Simulation summary

## C, sheet, +1% uniaxial strain in its plane, at right angles to a shortest lattice vector
GFN1-xTB (tight binding) results
remark: doubtful: the k-mesh, or the interpolation on it, may be too coarse
strain-induced change in total energy: 2.332 meV per atom
uniaxial stress as force per unit width (positive for tension): 3.126 N/m